At the r2SCAN meta-GGA level, Z-phase TaCrN (P4/nmm) shows a lattice constant a of 2.997 Å, a lattice constant c of 7.382 Å, a density of 12.37 g/cm³, a mean distance to the nearest neighbour of 2.107 Å and a shortest distance between two atoms of 2.085 Å.
At the HSE06 hybrid DFT level, the F6TaTl(001) surface (Fm-3m, cubic) (9.4 Å thin film) shows an electron affinity of 2.4 eV.
According to r2SCAN meta-GGA, a neutral Ca-site vacancy (V_Ca) in AlCa2Rh3Si4 (P-4m2, tetragonal) (30 atoms/cell) has a density of states within about 0.4 eV of the Fermi level of 0.487 states/eV per atom.
According to HSE06 hybrid DFT, a neutral As-site vacancy (V_As) (site 2 of 4) in As4Ga6NSb (Cm, monoclinic) (relative to the pure elements, supercell of 36 atoms) (remark: doubtful: it includes the strain energy of another functional's geometry) has a formation energy of 1.8 eV.
At the r2SCAN+rVV10 level, a neutral Sr-on-Ti antisite in Sr2TiPd3As4 (P-4m2) (40-atom cell, from the pure elements) shows a formation energy of 0.2 eV.
According to HSE06 hybrid DFT, the BrClHNa(010) surface (Cm, monoclinic) (6.6 Å thin film) has a surface energy of 0.1 J/m².
According to HSE06 hybrid DFT, a neutral O-site vacancy (V_O) (next to 2 Ni and 1 Te) in Ag3Ni3O8Te (C2/m, monoclinic) (30 atoms/cell) (remark: doubtful: the average over energy may be far from the value at the Fermi level itself, and can even change the other way) has a spin polarisation near the Fermi level of 93.35 %.
At the r2SCAN meta-GGA level, Fe3Co5 (P3m1) (remark: doubtful; without LO-TO splitting) shows a highest zone-center phonon frequency of 324 cm⁻¹.